Calculated properties

At the r2SCAN+rVV10 level, monoclinic ThHfSe$_4$ [P2/m, No. 10] shows a density of 6.91 g/cm³, an energy above competing phases of 120 meV/atom and a cohesive energy of 5.64 eV/atom. According to DFT-r2SCAN, tetragonal La$_3$Co$_4$Ge$_4$ [I4/mmm, No. 139] has a density of 7.36 g/cm³, an energy above competing phases of 37 meV/atom, a cohesive energy of 4.75 eV/atom and a states at Fermi level of 0.51 per eV per atom. According to DFT-r2SCAN, monoclinic Ba$_2$BC$_2$N$_2$(CN) [Cm, No. 8] has a density of 3.66 g/cm³, an energy above competing phases of 358 meV/atom and a cohesive energy of 5.74 eV/atom. According to DFT-PBE, orthorhombic Na$_2$CdO$_2$ [Pbcn, No. 60] has an energy of formation of -1.2 eV/atom. At the DFT-r2SCAN level, tetragonal ThOsPN [P4/nmm, No. 129] (no spin) shows a density of 11.21 g/cm³, a cohesive energy of 6.90 eV/atom and a states at Fermi level of 0.197 per eV per atom. At the DFT-r2SCAN level, hexagonal Sm$_5$ZnBi$_3$ [P6$_3$/mcm, No. 193] (remark: 4f moments left out; the magnetic order is undecided) shows a largest atomic moment of 0.12 μB, a magnetisation of 0.03 T, a size of the spin polarisation at Fermi level of 17 % and a lead of parallel spins over the best other order of 2 meV per magnetic atom. At the r2SCAN+U level, triclinic Na$_2$Lu$_2$FeO$_5$ [P1, No. 1] shows an energy of formation of -2.8 eV/atom. According to DFT-r2SCAN, monoclinic LuPaRh$_2$ [P2$_1$/m, No. 11] has a volume of 21 Å³/atom. According to PBEsol+DMFT at 600 K, paramagnetic, Na2MnO4 [Fd-3m] (double counting: following, kelvin: 600) has a gap of the paramagnet by DMFT of 0.0 eV, a mass enhancement by DMFT of 1.9, an electronic heat capacity coefficient γ by DMFT, per formula unit of 31.8 mJ/(mol K²), a paramagnet's largest lasting local moment along one axis by DMFT of 0.8 μB and a largest instantaneous local moment along one axis by DMFT of 1.91 μB. At the DFT-r2SCAN level, rhombohedral NaCrTe$_2$ [R-3m, No. 166] shows a volume of 26 Å³/atom. At the r2SCANh level, tetragonal AgZn$_2$BS$_4$ [P-42m, No. 111] shows a calculated band gap of 2.1 eV. According to DFT-PBE, Ni9Ga [P-1] has a calculated band gap of 0.0 eV. According to DFT-PBE, trigonal VNi$_3$Al$_2$ [P-3m1, No. 164] has a net moment of 0.0 μB/atom. According to r2SCAN+U, tetragonal Lu$_2$FeO$_4$ [I4$_1$/amd, No. 141] has a volume of 14 Å³/atom. According to DFT-r2SCAN, tetragonal KCoO$_2$ [P4$_1$2$_1$2, No. 92] has a largest atomic moment of 2.53 μB, a magnetisation of 0.00 T and a lead of parallel spins over the best other order of -273 meV per magnetic atom. According to DFT-PBEsol, Ti₂AuN [P6₃/mmc] has an energy of formation of -1.2 eV/atom.